{"formula": "Zr-Rh-Ir compound Zr4Rh5Ir", "sg": "C2/m", "xc": "r²SCAN", "EFG tensor eigenvalue V_zz for Ir [×10²¹ V/m²]": 23.7, "EFG asymmetry parameter η at the Ir site": 0.99, "magnitude of e²qQ/h at the Ir site [MHz]": 467, "frequency of the uppermost Ir NQR line [MHz]": 269}
{"formula": "WNiRhIr", "sg": "I-4m2", "case": "193Ir Mössbauer spectrum", "xc": "r²SCAN", "iridium quadrupole splitting Δ [mm/s]": 0.25, "EFG tensor eigenvalue V_zz for Ir [×10²¹ V/m²]": 1.60, "EFG asymmetry parameter η at the Ir site": 0.00}
{"formula": "barium cobalt platinum nitride Ba2CoPtN", "sg": "P4/mmm", "xc": "r²SCAN + spin-orbit coupling", "magnetocrystalline anisotropy coefficient [MJ/m³]": -0.48, "magnetic anisotropy energy (MAE) [meV per magnetic atom]": -0.34}
{"formula": "Fe-Pt-Zn compound FePt9Zn2", "sg": "P4/mmm", "xc": "r²SCAN + spin-orbit coupling", "magnetocrystalline anisotropy coefficient [MJ/m³]": 0.87, "magnetic anisotropy energy (MAE) [meV per magnetic atom]": 0.96}
{"formula": "Bi6Ti3TeO18", "sg": "P1", "case": "Sn_Bi, 1a site at (0, 0, 0)", "xc": "r²SCAN with HSE06 band edges", "PL band width W(300 K) for electron capture by the 0 state [eV]": 0.66}
{"formula": "thulium iridium boride TmIr3B2", "sg": "P6/mmm", "case": "193Ir Mössbauer parameters", "xc": "r²SCAN", "iridium quadrupole splitting Δ [mm/s]": 2.77, "EFG tensor eigenvalue V_zz for Ir [×10²¹ V/m²]": 17.2, "EFG asymmetry parameter η at the Ir site": 0.51}
{"formula": "Mg-Zr-Cr compound MgZrCr", "sg": "P4/nmm", "xc": "r²SCAN + spin-orbit coupling", "magnetocrystalline anisotropy coefficient [MJ/m³]": -0.10, "magnetic anisotropy energy (MAE) [meV per magnetic atom]": -0.037}
{"formula": "fibrous red P", "sg": "P-1", "case": "holes", "xc": "r²SCAN + spin-orbit coupling", "max. power factor/τ (T = 600 K) [×10¹⁰ W/(m K² s)]": 20, "max. power factor/τ (T = 900 K) [×10¹⁰ W/(m K² s)]": 25}
{"formula": "Cu-Au-Zn compound CuAu4Zn3", "sg": "I4/mmm", "case": "197Au Mössbauer parameters", "xc": "r²SCAN", "gold quadrupole splitting Δ [mm/s]": 0.57, "EFG tensor eigenvalue V_zz for Au [×10²¹ V/m²]": 5.16, "EFG asymmetry parameter η at the Au site": 0.50}
{"formula": "orthorhombic BaCu2S2", "xc": "r²SCAN + spin-orbit coupling", "600 K thermoelectric power (TEP) without doping [uV/K]": -215}
{"formula": "YGeSe", "sg": "I4/mmm", "xc": "r²SCAN", "visible light transmittance of a 10 nm film [%]": 49}
{"formula": "Zn4B6O12S", "sg": "I-43m", "case": "at 600 K", "xc": "r²SCAN", "lattice thermal conductivity [W/(m·K)]": 12, "lattice thermal conductivity including grain-boundary scattering (100 nm grains) [W/(m·K)]": 5.8, "lattice heat diffusivity [mm²/s]": 3.4}
{"formula": "Y-Ir-Au compound Y3Ir2Au", "sg": "P4/mmm", "case": "193Ir Mössbauer parameters", "xc": "r²SCAN", "iridium quadrupole splitting Δ [mm/s]": -0.04}
{"formula": "platinum zirconium germanide Pt2ZrGe", "sg": "Cmcm", "xc": "r²SCAN", "EFG tensor eigenvalue V_zz for Pt [×10²¹ V/m²]": 8.74, "EFG asymmetry parameter η at the Pt site": 0.87}
{"formula": "Ni-Cu-Al compound Ni6CuAl", "sg": "P4/mmm", "xc": "r²SCAN + spin-orbit coupling", "magnetocrystalline anisotropy coefficient [MJ/m³]": 0.085, "magnetic anisotropy energy (MAE) [meV per magnetic atom]": 0.0076, "μ₀H_K [T]": 0.54, "hardness parameter κ": 0.82, "BH_max limit [kJ/m³]": 31}
{"formula": "ZnRh2O4", "sg": "Fd-3m", "case": "Cl on O's site, in the growth that favours it most", "xc": "r²SCAN with HSE06 band edges", "formation energy at the VBM for charge state +1 [eV]": 0.56}